[GGA-PBEsol] orthorhombic NbCuNi6 [Cmmm], under an applied pressure of 4 GPa: lowest zone-center optical phonon frequency (negative if imaginary) = 97.42 cm^-1
[GGA-PBEsol] trigonal Sr3Ti2SnO9 [P-3m1]: lowest zone-center optical phonon frequency (negative if imaginary) = -30.55 cm^-1, relative permittivity εr (electronic contribution, averaged over directions) = 5.342, static refractive index n(0) averaged over directions = 2.311, Δn (ne − no) = -0.025
[HSE12] tetragonal Ga2Te5 [I4/m], uniaxial [100] strain of +2.25%: lowest zone-center optical phonon frequency (negative if imaginary) = 63.69 cm^-1
[r²SCAN] tetragonal AgCuZnPbSe4 [I-4]: lowest zone-center optical phonon frequency (negative if imaginary) = 41.26 cm^-1, mean phonon thermal conductivity κph at a temperature of 300 K = 2.572 W m⁻¹ K⁻¹, κL perpendicular to c at 300 K = 2.537 W m⁻¹ K⁻¹, lattice thermal conductivity parallel to c (300 K) = 2.642 W m⁻¹ K⁻¹, direction-averaged lattice contribution to the thermal conductivity at 300 K with every element isotopically pure = 2.582 W m⁻¹ K⁻¹
[GGA-PBEsol] tetragonal Pb4Zr3O10 [I4/mmm]: lowest zone-center optical phonon frequency (negative if imaginary) = -121.0 cm^-1, relative permittivity εr (electronic contribution, averaged over directions) = 7.127, static refractive index n(0) averaged over directions = 2.670, Δn (ne − no) = 0.010
[vdW-DF2] 1T-TiTe2 [P-3m1], cell parameters taken from TaTe2: lowest zone-center optical phonon frequency (negative if imaginary) = 87.80 cm^-1
[r²SCAN] monoclinic Co2Fe3 [C2/m], under biaxial strain of -1.2% in the (001) plane: lowest zone-center optical phonon frequency (negative if imaginary) = 176.6 cm^-1
[r²SCAN] IrRhPt10 [C2/m], +1.5% biaxial strain in the (001) plane: lowest zone-center optical phonon frequency (negative if imaginary) = 79.83 cm^-1